DFT results

MoLi4O5 in No. 2 was studied in r2SCAN, where its E_form equals -2.30 eV/atom. Within r2SCAN, Au2MoTi2 in No. 139 is found to have a volume of 16.4 Å3/atom. kyanite-type Al2GeO5 in P-1 was studied in HSE06, where its theoretical smallest valence-to-conduction band separation at the same k-point equals 6.12 eV and its bandgap calculated with spin–orbit coupling (SOC) equals 6.04 eV. a Hg2Sc5B8(0001) slab in No. 164 was studied in r2SCAN, where its E_surf equals 0.73 J/m^2. LiSrCu7Mn3Ge4Se16 in P1 was studied in r2SCAN, where its volume equals 23.1 Å3/atom. NbRbO3 in No. 2 was studied in r2SCAN, where its calculated density equals 4.45 g cm⁻³ and its atomisation energy per atom equals 5.85 eV/atom. an AlNdCaO4(010) slab in No. 65 (slab: large) was studied in the study of adsorption in HSE06 (starting from r2SCAN's structures) (remark: at this coverage), where its HSE06 ΔE_ads(H) equals 1.07 eV. Within r2SCAN, Ni4Co2Ta3 in No. 139 is found to have a maximum on-site magnetic moment of 1.28 μ_B, a μ_0M_s of 0.00 T, an unsigned degree of spin polarisation at EF of 0.00 % and an energy of the lowest non-ferromagnetic order relative to the ferromagnetic state of -51 meV per magnetic atom.